Calculated properties

LDA gives a 5-layer stack of H-MoTe2 in AbA BcB CaC AbA BcB stacking (sites labeled bottom to top, uppercase for anions and lowercase for cations) (remark: not checked against measurements; the LDA lacks long-range dispersion) an interlayer binding energy per van der Waals gap of 13.65 meV/Å².
PBEsol (partly with r2SCAN force constants) + T-matrix and Boltzmann transport gives a Gd substitutional on Al in sapphire (Al₂O₃) (uncharged defects, concentration 1×10^20 cm^-3) (remark: the same calculation in r2SCAN missed its lab check; may not be converged in the phonon mesh) a phonon thermal conductivity normal to the c-axis at 300 K of 23.6 W/(m K) and a c-axis lattice thermal conductivity κL at 300 K of 23.8 W/(m K).